First-principles data

Q: What does r²SCAN give for a neutral Al-on-Ta antisite (site 2 of 2) in LaAlTa2O8 (Cm) (24-atom cell, from the pure elements) (remark: doubtful)?
A: The defect formation energy is 5.14 eV.